Computed values

r²SCAN+rVV10 shifted to the HSE06 gap gives trigonal ordered CdTe$_{0.8}$Se$_{0.2}$ (space group P3m1) a static index of refraction (electronic only) of 2.63, a high-frequency dielectric constant of 6.94, a RI at 589 nm of 2.89, a Δn(λ → ∞) of 0.032, a birefringence at 589 nm of 0.012 and a direct absorption edge (α = 1 μm⁻¹) of 1.38 eV.